First-principles data

an antiparallel bilayer of PtS2 sliding from AbC AcB to AbC BaC stacking, at +2% biaxial strain, sites lettered from the bottom, anions in capitals by rev-vdW-DF2 (remark: the same calculation in r2SCAN+rVV10 missed its lab check; sensitive to the choice of valence shells) => shear soliton width (Frenkel-Kontorova model) 2.98 nm
2L-PtSe$_{2}$ (antiparallel, AbC AcB → AbC BaC sliding), sites lettered from the bottom, anions in capitals by rev-vdW-DF2 (remark: the same calculation in r2SCAN+rVV10 missed its lab check; sensitive to the choice of valence shells) => shear soliton width (Frenkel-Kontorova model) 2.70 nm